Simulation summary

Formula  Space group  Case  Theory  Mean density of states in a window of roughly ±0.2 eV centred on EF [states/eV per atom]
(100) HfNb2Sn surface  P21/m, monoclinic  4.2 Å thick layer  HSE06  0.833
(11-20) YAgAl4Ge2 surface  R-3m, rhombohedral  4.2 Å thick layer  r²SCAN  0.498